Ga2SeTi6 in Fm-3m, no. 225 by optB88-vdW (remark: doubtful: the gap is so narrow that the bands may be crossed or inverted) -> calculated bandgap 0.14 eV
N4Ti3V2 in C2/m, no. 12 by HISS -> calculated bandgap 0.00 eV
BaCuZn2 in Cmcm, no. 63 by vdW-DF-C09 -> calculated bandgap 0.00 eV
O3S in P21/c, no. 14, biaxially strained by +1% in the (001) plane by HSE06+D3(BJ) -> calculated bandgap 7.46 eV
SiO2 in P21/c by GGA-PBEsol (remark: doubtful: it relaxed to a cell whose proportions differ from the given one's by over 8%) -> calculated bandgap 5.38 eV [experimental value: SiO2 (amorphous, fused silica): band gap 8.9 eV]
Ba4SiGe3 in Cm, +1.6% uniaxial strain along [010], other dimensions held by HSE -> calculated bandgap 0.00 eV
body-centered cubic Sn, P = 4.5 GPa by HSE03 -> calculated bandgap 0.00 eV [experimental value: Sn (α (gray tin), Fd-3m) at ambient pressure: band gap 0.0 eV (zero-gap)]
BSe in P63/mmc, no. 194 by v2-sregTM -> calculated bandgap 0.00 eV
Mn2S3 in R-3c, -0.5% biaxial strain in the (0001) plane by HSE -> calculated bandgap 0.00 eV
I6Pb5Se2 in C2/m, no. 12, lattice parameters set to Pb5S2I6 values by rev-vdW-DF2 -> calculated bandgap 1.53 eV
Ba3Bi4Cu2Mg2 in P-3m1, no. 164, biaxially strained by -2% in the (0001) plane by HSE -> calculated bandgap 0.46 eV
Al6MnPb2 in P-62m, no. 189 by GGA-PBEsol -> calculated bandgap 0.00 eV
C2H4Sb4 in P21/c, no. 14 by HSEsol -> calculated bandgap 0.00 eV
Au2Mo3 in I4/mmm, no. 139, lattice parameters set to Nb3Au2 values by HISS+SOC -> calculated bandgap 0.00 eV
N5SiZr4 in R-3m, no. 166, P = 2 GPa by GGA-PBEsol -> calculated bandgap 0.00 eV
Cd2Pb4SSe4Te in C2, no. 5, biaxially strained by +0.8% in the (100) plane by EV93 -> calculated bandgap 0.68 eV